Simulation summary

Hf5Te4 (No. 87), +4.5% shear deformation between [001] and [100] | DFT-LDA | density of electronic states g(E) within roughly 0.2 eV on either side of the Fermi level: 0.559 states/eV per atom
AlGa7TeSe7 (No. 156), external pressure of 4 GPa | r2SCAN+D3(BJ) | calculated E_g (direct): 1.311 eV